Computed values

When AlH(CH3)2 adsorbed on Al-terminated Al3Ti(110) precovered with 10.0 Cl per nm² (1.4 nm² cell) is calculated with rev-vdW-DF2 (remark: the surface itself rearranges; an adsorbed state may be short-lived; the layer has a lower arrangement that the search missed; may include a further rebuilding of the surface), the minimum adsorbate–surface H–Al distance is 1.70 Å, the Al-C bond length of the adsorbed species is 1.96 Å and the Al-H bond length of the adsorbed species is 1.71 Å.